| compound | space group | case | functional | result |
|---|---|---|---|---|
| Sb3Se6Y | P21/c | gap: HSE06, wavelength: 1310, height: 262 | r²SCAN with the gap of HSE06, with independent particles | n_max at 1310 nm 3.41 |
| Na2ZnSiSe4 | I-42m | - | r²SCAN | ion-clamped dielectric constant (r²SCAN) 5.43 |
| Se5S | C2 | - | r²SCAN | mass density 4.07 g/cm3; decomposition energy ΔEd (compound minus competing phases) 19 meV/atom |
| skutterudite LaP12Ru4 | - | - | r²SCAN | enthalpy of formation -0.77 eV atom⁻¹ |
| HgK2Sn | Cmcm | - | r²SCAN | net magnetic moment μ 0.00 μB per atom |
| NiAs-type MgS | P63/mmc | (11-24) facet | r²SCAN | ionization energy 5.60 eV |
| S4SnY5 | I4/m | (310) facet | r²SCAN+rVV10 | work function 2.94 eV |
| Li3InSn2 | Cmcm | (041) surface | r²SCAN+rVV10 | surface energy γ 0.57 J/m^2 |
| As2Ga10SiTe13Zn2 | P1 | - | r²SCAN | net magnetic moment μ 0.00 μB per atom |
| Sr3LaTi4N8 | P21/m | - | r²SCAN | B0 136 GPa |
| O4SbSc | P21/c | - | r²SCAN | net magnetic moment μ 0.00 μB per atom |
| Al2BiSe4 | P4/nnc | - | r²SCAN+rVV10 | average volume per atom 27.0 A^3/atom |
| NiSi2Y | Cmcm | (100) facet, non-spin-polarized | r²SCAN | surface energy γ 1.66 J/m^2 |
| MgTa3N4 | P63/mmc | - | r²SCAN | net magnetic moment μ 0.00 μB per atom |
| Al6Ni5O14 | C2/m | - | r²SCAN | mass density 4.84 g/cm3; decomposition energy ΔEd (compound minus competing phases) 32 meV/atom; cohesive energy 5.81 eV atom⁻¹ |
| HgBe4TeSe3 | R3m | - | r²SCAN | mass density 5.48 g/cm3; decomposition energy ΔEd (compound minus competing phases) 77 meV/atom; cohesive energy 3.49 eV atom⁻¹ |
| Y2O2S | P63/mmc | wavelength: 266, thickness: 1000, diameter: 30, bias: 2, gap: HSE06, bands: semilocal | HSE06, with r²SCAN's spin-orbit correction | calculated absorber energy bandgap (Eg) in the photodiode 3.92 eV |
| Ti5Pb3 | Cmcm | (111) surface | r²SCAN | surface energy γ 1.15 J/m^2 |
| SSn3Zr5 | P63/mcm | - | r²SCAN | net magnetic moment μ 0.00 μB per atom |
| Hf3O8Sr2 | C2/m | - | r²SCAN | net magnetic moment μ 0.00 μB per atom |
| ordered BaHf0.25Ti0.75O3 | I4mm | - | HSE06 | enthalpy of formation -3.28 eV atom⁻¹ |
| PtRb2 | Fm-3m | - | G0W0 with spin-orbit coupling | calculated bandgap energy 2.45 eV |
| AlCo2Mn | Fm-3m | - | r²SCAN | average volume per atom 11.3 A^3/atom |
| Nb2Zr | P-3m1 | spin-orbit: if heavy | linear response in r²SCAN | electron-phonon coupling strength 1.68 |